{"formula": "Xe–Pb pair (neutral atoms, isolated)", "case": "lowest electronic state found, positive when Pb carries the partial positive charge", "xc": "scalar-relativistic r²SCAN", "μ(R = 2.6 Å) [D]": -2.64, "μ(R = 2.8 Å) [D]": -2.21, "μ(R = 3 Å) [D]": -1.82, "μ(R = 3.25 Å) [D]": -1.39}
{"formula": "reaction SiCl2SiCl3* → SiCl3* + SiCl2* on Si-terminated IrSi(011) (axes b < a < c)", "xc": "optB88-vdW//rev-vdW-DF2", "remark": "not checked against measurements", "energy change of the surface reaction, each species adsorbed on its own [eV]": -1.33}